Computed values

Compound & Symmetry & Method & Result \\
\hline
orthorhombic ordered Ba1.5Ca0.5Ge & Ibam & r²SCAN+rVV10 & mass per unit volume 4.48 g/cm^3; energy relative to competing phases 48 meV/atom; crystal binding energy relative to isolated atoms 3.48 eV atom⁻¹ \\
Bi8MoAs7S24 & P1 & HSEsol & mass per unit volume 5.49 g/cm^3; energy relative to competing phases 96 meV/atom \\